DFT results

a free-standing (-111) film of 6 cation layers cut from monoclinic (P21/c) Hf0.5Zr0.5O2, Hf and Zr in alternate planes, bare, doped with 2 Gd for Hf and 1 O vacancy per 44 Å² cell, dopants in the outermost cation layer by r2SCAN+rVV10 (remark: this method missed its lab check) -> segregation energy E$_{seg}$ relative to the centre of the film (negative if favourable) -1.160 eV per Gd